Simulation summary

Calculations on the (010) face of B2NAs (No. 8) (thickness t = 5.6 Å) with PBE yield a surface formation energy of -0.15 J m⁻².
With PBE, we obtain for Cu3VSe2S2 (Cmm2) (remark: doubtful) a total (electronic + ionic) dielectric constant of 8.0.
With PBE+D3(BJ), we obtain for a sheet of Zr2TiSnN4Cl4 (Fmm2) (2 layers) an ionisation energy of 6.61 eV.
Calculations on C40 TaSi2 (No. 180) with PBEsol yield a D(E) averaged from about 0.2 eV below to about 0.2 eV above EF of 0.341 states/eV per atom.
With PBEsol, we obtain for neutral Va_Ni (11-fold site) in PtNi3Si4 (No. 38) (32-site supercell) a D(E) averaged from about 0.4 eV below to about 0.4 eV above EF of 0.294 states/eV per atom.
Calculations on the (11-20) face of CdZnS2 (No. 160) (thickness t = 6.0 Å) with HSE03 yield an ionisation energy of 6.49 eV.
With r2SCAN+D3(BJ), we obtain for neutral Va_Se in SbSeI (No. 62) (24-site supercell) an average nearest-neighbor outward relaxation at the defect site of -0.177 Å and a displacement d_max of the most displaced host atom of 0.545 Å.
With PBE, we obtain for the (100) surface of WMo (Cmmm) (9.5 Å film) an electron work function of 4.02 eV.
Calculations on neutral Va_Ti in tetragonal PbTiO3 (30-atom simulation cell, with respect to the elemental phases) with MS2 (remark: doubtful: it includes the strain energy of another functional's geometry) yield a formation energy E_f of 13.42 eV.
Calculations on the (0001) face of hexagonal Ce2O3 (thickness t = 5.9 Å) with PBEsol yield an electron spin polarization in an energy window around EF of 99.49 % and a maximum local spin moment of 0.919 Bohr magnetons.
Calculations on neutral Va_N (site 3 of 3) in B5N3As2 (No. 160) (40-atom simulation cell, with respect to the elemental phases) with PBEsol yield a formation energy E_f of 1.09 eV.
Calculations on Al_Si in Si4Ge3C (No. 215) (6.25% Al-doped) with PBEsol yield a D(E) averaged from about 0.4 eV below to about 0.4 eV above EF of 0.175 states/eV per atom.
Calculations on the (11-20) face of MgZr (No. 166) (thickness t = 6.1 Å) with PBEsol yield a surface formation energy of 1.45 J m⁻².
Calculations on a sheet of NbWS4 (Cm) (2 layers) with PBE+D3(BJ) yield a cleaving energy of 0.62 J m⁻².
Calculations on neutral Va_Si in Cu2CoSiS4 (No. 121) (32-site supercell) with TPSS (remark: not the ground state) yield a D(E) averaged from about 0.4 eV below to about 0.4 eV above EF of 0.438 states/eV per atom, an electron spin polarization in an energy window around EF of 13.81 %, a total spin magnetic moment of the cell of 9.374 Bohr magnetons and a maximum local spin moment of 2.154 Bohr magnetons.
With AM05, we obtain for Mg6TeSeO12 (No. 148) (remark: doubtful: it includes the strain energy of another functional's geometry) a mixing enthalpy with respect to R-3 Mg3TeO6 and R-3 Mg3SeO6 of 8.697 meV atom⁻¹.